{"formula": "WOF4 adsorbed on the O-precovered (12.1 nm⁻²), Si-terminated (112) surface of tetragonal WSi2", "case": "1.24 nm² of surface per periodic cell", "xc": "rev-vdW-DF2", "remark": "the surface itself rearranges; an adsorbed state may be short-lived; it may split as it lands; may include a further rebuilding of the surface", "sum of net atomic Bader charges over the adsorbate [e]": -0.59, "ΔΦ_ads [eV]": 0.14, "wavenumber of the stiffest harmonic adsorbate mode [1/cm]": 1033}
{"formula": "C6H6-precovered Mo(110) (1.7 C6H6 per nm²) with adsorbed CHOH", "case": "1.75 nm² of surface per periodic cell", "xc": "rev-vdW-DF2", "sum of net atomic Bader charges over the adsorbate [e]": -0.85, "ΔΦ_ads [eV]": -0.03, "wavenumber of the stiffest harmonic adsorbate mode [1/cm]": 3437}
{"formula": "AlH(N(CH3)2) adsorbed on Al/Cu-terminated η2-CuAl(001) (axes b < c < a)", "xc": "rev-vdW-DF2", "sum of net atomic Bader charges over the adsorbate [e]": 0.08, "adsorbate-induced work function change, one adsorbate per 1.23 nm² [eV]": -0.05, "wavenumber of the stiffest harmonic adsorbate mode [1/cm]": 3002}
{"formula": "HCO adsorbed on Rh(111) with an F precoverage of 11.9 nm⁻²", "case": "1.01 nm² of surface per periodic cell", "xc": "rev-vdW-DF2", "remark": "an adsorbed state may be short-lived", "sum of net atomic Bader charges over the adsorbate [e]": 0.10, "ΔΦ_ads [eV]": -0.38, "wavenumber of the stiffest harmonic adsorbate mode [1/cm]": 2919}
{"formula": "CH3CHCHCH2_ads on iridium (100)", "xc": "rev-vdW-DF2", "sum of net atomic Bader charges over the adsorbate [e]": 0.00, "adsorbate-induced work function change, one adsorbate per 1.19 nm² [eV]": -0.79, "wavenumber of the stiffest harmonic adsorbate mode [1/cm]": 3059}
{"formula": "SiH3Cl* on Si-terminated C54-TiSi2(111) with 4.4 preadsorbed CH3CH(CH3)O* per nm²", "case": "1.36 nm² of surface per periodic cell", "xc": "rev-vdW-DF2", "remark": "the surface itself rearranges; the layer rearranges into a lower form than its reference; an adsorbed state may be short-lived; the search may have missed a lower arrangement of the layer", "sum of net atomic Bader charges over the adsorbate [e]": 0.00, "ΔΦ_ads [eV]": -0.04, "wavenumber of the stiffest harmonic adsorbate mode [1/cm]": 2198}
{"formula": "InMe3 adsorbed on Ge(110), with one H on each top Ge atom", "case": "coverage 0.74 per nm², intact", "xc": "r2SCAN+rVV10", "adsorbate charge state from Bader charge analysis (net charge, electron gain negative) [e]": -0.05, "vacuum level shift ΔE_vac due to adsorption [eV]": 0.18}
{"formula": "cyclo[CCCCHCH] on Ru(10-15) with O precoverage 8.9 atoms nm⁻²", "case": "1.35 nm² of surface per periodic cell", "xc": "rev-vdW-DF2", "remark": "the layer rearranges into a higher form than its reference, and a lower one may exist; the search may have missed a lower arrangement of the layer", "sum of net atomic Bader charges over the adsorbate [e]": -0.65, "ΔΦ_ads [eV]": -0.50, "wavenumber of the stiffest harmonic adsorbate mode [1/cm]": 3126}
{"formula": "MoO2Br adsorbed on silicon-terminated Mo3Si(110) after deposition of 20.7 at./nm² of silicon", "case": "1.35 nm² of surface per periodic cell", "xc": "rev-vdW-DF2", "remark": "the surface itself rearranges; the layer rearranges into a lower form than its reference; an adsorbed state may be short-lived; the layer is metastable", "sum of net atomic Bader charges over the adsorbate [e]": -1.82, "ΔΦ_ads [eV]": 0.44, "wavenumber of the stiffest harmonic adsorbate mode [1/cm]": 612}